{"formula": "Ge5Si9", "sg": "R3m", "case": "neutral Si vacancy (site 5 of 9), 42-atom cell, Si-rich", "xc": "PET-MAD-S 1.6 (machine-learned potential)", "defect formation enthalpy ΔH_f [eV]": 3.28}
{"formula": "C15 Laves phase BaPd2", "case": "neutral missing Ba atom (v(Ba)), supercell of 24 atoms, under barium-rich conditions", "xc": "r²SCAN+rVV10", "remark": "doubtful: it includes the strain energy of another functional's geometry", "defect formation enthalpy ΔH_f [eV]": 2.12}
{"formula": "trigonal S3SeSn2", "sg": "P3m1", "case": "neutral missing S atom (v(S)) (site 5 of 6), 36-atom supercell, referenced to the pure elements", "xc": "MACE-MPA-0 (machine-learned potential)", "remark": "doubtful: it includes the strain energy of another functional's geometry", "defect formation enthalpy ΔH_f [eV]": 1.13}
{"formula": "hexagonal CrNb3S6", "sg": "P6322", "case": "neutral missing S atom (v(S)), 40-atom supercell, referenced to the pure elements", "xc": "SevenNet-l3i5 (machine-learned potential)", "defect formation enthalpy ΔH_f [eV]": 2.85}